First-principles data

Crystal  Space group  Theory  Result
AgInGeS4  I-4  r2SCAN+rVV10  bulk modulus 40 GPa
hexagonal AlHf4N3  #194  r2SCAN+rVV10  shear modulus 138 GPa; Young's modulus 339 GPa
monoclinic NaCuMgTe2  #10  r2SCAN+rVV10  formation energy -0.75 eV per atom
orthorhombic YCu6Ga6  #71  r²SCAN  bulk modulus 120 GPa